Computed values

Q: What does DFT-r2SCAN give for tetragonal Pd5Y2Si2 in P4/mmm?
A: The formation energy from the elements is -1.0 eV per atom.

Q: What does DFT-r2SCAN give for Ba6Sr2Pt in Fm-3m?
A: The formation energy from the elements is -0.3 eV per atom.

Q: What does DFT-r2SCAN give for tetragonal Ga2ZnMn in P4/mmm?
A: The formation energy from the elements is -0.1 eV per atom.

Q: What does DFT-r2SCAN give for YMgIn in P-62m?
A: The formation energy from the elements is -0.5 eV per atom.

Q: What does DFT-r2SCAN give for tetragonal Ni9MnTa2 in P4/mmm?
A: The formation energy from the elements is -0.3 eV per atom.

Task: estimate the r²SCAN+U result for triclinic CoNa3Cl6 in P-1.
Answer: formation energy from the elements -1.5 eV per atom

Q: What does DFT-r2SCAN give for La2Ag4Al5 in Immm?
A: The formation energy from the elements is -0.3 eV per atom.

Task: estimate the DFT-r2SCAN result for triclinic LuNa2F6 in P1.
Answer: formation energy from the elements -3.3 eV per atom

Task: estimate the r²SCAN+rVV10 result for monoclinic Bi2PdRhBa in P21/m.
Answer: formation energy from the elements -0.6 eV per atom

Task: estimate the DFT-r2SCAN result for tetragonal IrZr2 in I4/mcm.
Answer: formation energy from the elements -0.7 eV per atom

Task: estimate the DFT-r2SCAN result for tetragonal ordered Hf0.5Zr1.5Sn in P-4m2.
Answer: formation energy from the elements -0.5 eV per atom

Q: What does DFT-r2SCAN give for CaRuGa2 in Cmcm?
A: The formation energy from the elements is -0.4 eV per atom.